First-principles data

crystal; space group; case; method; remark; result
Ti5AuIn4; P4/mmm; (110) surface, 8.3 Å film; HSE06; -; density of states within about 0.2 eV of the Fermi level 0.762 states/eV per atom
YZr3; #194; (0001) face, film thickness 7.8 Å; PBEsol; -; work function 4.0 eV
Au2Ni; #139; (110) face, film thickness 8.0 Å; PBEsol; doubtful; density of states within about 0.2 eV of the Fermi level 1.299 states/eV per atom
In5PAs2Sb2; Imm2; (100) surface, 8.8 Å film; PBEsol; -; surface energy 0.5 J/m²